Calculated properties

When a Ge atom occupying an As lattice site (site 3 of 4) in GaIn₆As₇ in P1, #1 (1 in 14) is calculated with r²SCAN, the computed E_gap (HOMO-LUMO) is 0.000 eV.